First-principles data

- [Sc(C₄H₄O₆)(H₂O)₄]+ in water, pentagonal bipyramidal, singlet, ligand bound by 1 alcohol OH and 2 carboxyl O, protonated at alcohol O and coordinated alcohol O; ligand, in any protonation state: L-tartrate: B3LYP-D4/C-PCM with no outer waters shortest Sc–O(carboxyl) bond length 2.052 Å, longest Sc–O(carboxyl) bond length 2.126 Å, bond length from Sc to the ligand's alcohol OH 2.281 Å, distance from Sc to the nearest coordinated water oxygen 2.182 Å, longest Sc–OH2 bond length 2.221 Å